Simulation summary

When TiCl3 [P-1] is calculated with r2SCAN+rVV10, the net magnetization is 0.00 Bohr magnetons per atom. When AgS2Y [R3m] is calculated with DFT-r2SCAN, the net magnetization is 0.00 Bohr magnetons per atom. We ran r2SCAN+rVV10 on rocksalt ClNa [Fm-3m] and found that its net magnetization is 0.00 Bohr magnetons per atom. When B3Ru4Ti3 [P63mc] is calculated with DFT-PBEsol, the net magnetization is 0.00 Bohr magnetons per atom. We ran DFT-r2SCAN on HfN2Zn [Pmc21] and found that its net magnetization is 0.00 Bohr magnetons per atom. When Br3Cr2Se [Cc] is calculated with r2SCAN+rVV10, the net magnetization is 0.00 Bohr magnetons per atom. We ran r2SCAN+U on Cr2F6Na [P21] and found that its net magnetization is 0.00 Bohr magnetons per atom. We ran r2SCAN+rVV10 on CuF4K2 [P21/c] and found that its net magnetization is 0.14 Bohr magnetons per atom. We ran DFT-PBE on ZnCrSe2 [I-42d] and found that its net magnetization is 1.00 Bohr magnetons per atom. We ran DFT-PBE on Gd2O7Si2 [C2/m] and found that its net magnetization is 0.00 Bohr magnetons per atom. When Ca3Ir4Si4 [I-43m] is calculated with DFT-PBE, the net magnetization is 0.00 Bohr magnetons per atom. When AlCdCl5 [I-4] is calculated with HSEsol, the net magnetization is 0.00 Bohr magnetons per atom. We ran DFT-HSE06 on AlBCu2S4 [P-42m] and found that its net magnetization is 0.00 Bohr magnetons per atom. When SeSn [P63mc] is calculated with r2SCAN+rVV10, the net magnetization is 0.00 Bohr magnetons per atom. When I [I4/mmm] is calculated with r2SCAN+D3, the net magnetization is 0.18 Bohr magnetons per atom. When FeMn3Se5 [P1] is calculated with DFT-HSE06, the net magnetization is 1.00 Bohr magnetons per atom. We ran DFT-PBEsol on CsO12W4 [F-43m] (remark: the magnetic order is undecided) and found that its net magnetization is 0.04 Bohr magnetons per atom. When Cs2LiCoCl6 [P-3m1] is calculated with DFT-r2SCAN, the net magnetization is 0.00 Bohr magnetons per atom. We ran r2SCAN+rVV10 on As4BaCu2 [I4/mmm] and found that its net magnetization is 0.00 Bohr magnetons per atom. When FeSc2GaO6 [P-6m2] is calculated with r2SCAN+U, the net magnetization is 0.00 Bohr magnetons per atom. When double perovskite Ba2InO6Ta is calculated with DFT-r2SCAN, the net magnetization is 0.00 Bohr magnetons per atom. We ran DFT-HSE06 on BaFLiS [R-3m] and found that its net magnetization is 0.00 Bohr magnetons per atom. When Y2O2Te [I4/mmm] is calculated with DFT-r2SCAN, the net magnetization is 0.00 Bohr magnetons per atom. We ran DFT-r2SCAN on ScTiCu4 [F-43m] and found that its net magnetization is 0.00 Bohr magnetons per atom.